Calculated properties

crystal  symmetry  system  theory  remark  result
Mg-Ni-Ag compound Mg2NiAg  P4/mmm  (110) slab, 15.2 Å film  DFT-r2SCAN  -  density of states within about 0.2 eV of the Fermi level 0.481 states/eV per atom
V-Ru-Ir-Ga compound VRuIrGa  F-43m  (110) slab, 8.5 Å film  DFT-PBEsol  -  density of states within about 0.2 eV of the Fermi level 0.683 states/eV per atom; largest spin moment on one atom 0.000 μB
Y-Ag-Al compound Y3Ag2Al  P-3m1  (10-10) slab, 4.4 Å film  r2SCAN+SOC  -  density of states within about 0.2 eV of the Fermi level 1.088 states/eV per atom
Cr  Im-3m  -  DFT-HSE06  -  density of states within about 0.2 eV of the Fermi level 0.423 states/eV per atom; mean Fermi velocity 7.432 10⁵ m/s
ScHfZn2  -  (110) film, about 9 Å thick  DFT-HSE06  -  density of states within about 0.2 eV of the Fermi level 0.606 states/eV per atom
Ti-Au compound Ti2Au  I4/mmm  (001) slab, 5.6 Å film  r2SCAN-L  -  density of states within about 0.2 eV of the Fermi level 2.545 states/eV per atom
Sn5Se5S  C2/m  (100) surface, 6.1 Å film  HSE12s  -  density of states within about 0.2 eV of the Fermi level 0.276 states/eV per atom
Pt7Ag2  P-31m  (0001) surface, 20.7 Å film  rev-vdW-DF2  -  density of states within about 0.2 eV of the Fermi level 1.165 states/eV per atom
AlB2-type CrB2(10-11) surface  -  5.8 Å film  DFT-HSE06  -  density of states within about 0.2 eV of the Fermi level 0.132 states/eV per atom; spin polarisation near the Fermi level 18.33 %; largest spin moment on one atom 1.747 μB
ordered SrMg0.5Zn0.5  -  (110) surface slab, about 14 Å thick (on the ordered crystal's own axes), with Ag for the outermost Zn  DFT-r2SCAN  -  density of states within about 0.2 eV of the Fermi level 0.811 states/eV per atom
Nb-Ir-Al compound Nb2IrAl3  -  (10-10) surface slab, about 9 Å thick (on the ordered crystal's own axes), with Cu for the outermost Al  DFT-PBEsol  -  density of states within about 0.2 eV of the Fermi level 0.481 states/eV per atom
Fe-Pt-Pd-Ni compound Fe2Pt2PdNi  Cm  (010) slab, 5.7 Å film  DFT-r2SCAN  -  density of states within about 0.2 eV of the Fermi level 0.736 states/eV per atom; spin polarisation near the Fermi level -69.07 %; largest spin moment on one atom 3.537 μB
Sc2NO  C2/c  (001) surface, 8.9 Å film  DFT-HSE06  -  density of states within about 0.2 eV of the Fermi level 0.268 states/eV per atom
Mn-Ga-Sn compound Mn2Ga2Sn  -  (0001) surface slab, about 15 Å thick (on the ordered crystal's own axes), with Pb for the outermost Ga  DFT-r2SCAN  -  density of states within about 0.2 eV of the Fermi level 0.694 states/eV per atom; spin polarisation near the Fermi level -55.78 %; largest spin moment on one atom 3.281 μB
Y6P5As(010) surface  C2/m  11.9 Å film  HSEsol  -  density of states within about 0.2 eV of the Fermi level 0.058 states/eV per atom
Ca2Ni3CuSi2 (calcium nickel copper silicide)  P3m1  -  DFT-HSE06  -  density of states within about 0.2 eV of the Fermi level 0.398 states/eV per atom
Ta-W-Mo compound TaW4Mo  P21/m  (010) slab, 8.9 Å film  r2SCAN+rVV10  -  density of states within about 0.2 eV of the Fermi level 0.652 states/eV per atom
Pd-Ag-Sn compound PdAg4Sn  C2/m  (010) slab, 4.3 Å film  r2SCAN+SOC  doubtful  density of states within about 0.2 eV of the Fermi level 0.187 states/eV per atom
MgSc2Br6 (magnesium scandium bromide)  C2/m  2D form, 1 layer  N12  -  density of states within about 0.2 eV of the Fermi level 0.690 states/eV per atom
ordered Hf0.5Zr0.5Pd2In(11-20) surface  P-6m2  6.7 Å film  DFT-PBEsol  -  density of states within about 0.2 eV of the Fermi level 0.825 states/eV per atom
Ta-Pd-Al compound TaPd5Al4  P4/mmm  (101) slab, 8.7 Å film  DFT-r2SCAN  -  density of states within about 0.2 eV of the Fermi level 0.461 states/eV per atom
Ti-Nb-Ru compound TiNb2Ru3  P4/mmm  -  OFR2  -  density of states within about 0.2 eV of the Fermi level 0.994 states/eV per atom
Sr3MgIn  Cmcm  -  r2SCAN+SOC  -  density of states within about 0.2 eV of the Fermi level 0.636 states/eV per atom
ordered Mg0.25Zn0.75Rh  R-3m  -  DFT-HSE06  -  density of states within about 0.2 eV of the Fermi level 0.359 states/eV per atom
Sc-Fe-Cu compound Sc2Fe3Cu  P63/mmc  (10-10) slab, 4.2 Å film  DFT-PBEsol  -  density of states within about 0.2 eV of the Fermi level 1.211 states/eV per atom; spin polarisation near the Fermi level -42.53 %; largest spin moment on one atom 2.340 μB
Sc-Co-Zn compound Sc3Co2Zn  P4/mmm  -  mBEEF  -  density of states within about 0.2 eV of the Fermi level 0.500 states/eV per atom
VAu  P21/m  -  DFT-PBEsol  -  density of states within about 0.2 eV of the Fermi level 0.776 states/eV per atom; mean Fermi velocity 3.197 10⁵ m/s
Mg-Au-Ga compound Mg4Au3Ga  P4/mmm  (110) slab, 11.6 Å film  r2SCAN+SOC  -  density of states within about 0.2 eV of the Fermi level 0.320 states/eV per atom
Pt-Cu-Al compound PtCuAl4  C2/m  (100) slab, 13.4 Å film  r2SCAN+D3(BJ)-ATM  -  density of states within about 0.2 eV of the Fermi level 0.369 states/eV per atom
AuInSb (gold indium antimonide)  P3m1  (11-20) slab, 12.2 Å film  HSEsol  -  density of states within about 0.2 eV of the Fermi level 0.384 states/eV per atom
Pt-Ni-Cu compound Pt4NiCu5  C2/m  (100) slab, 13.0 Å film  optPBE-vdW  -  density of states within about 0.2 eV of the Fermi level 0.830 states/eV per atom; spin polarisation near the Fermi level -19.43 %; largest spin moment on one atom 0.614 μB
CrMoCN(11-20) surface  P-3m1  4.1 Å film  DFT-PBEsol  -  density of states within about 0.2 eV of the Fermi level 0.798 states/eV per atom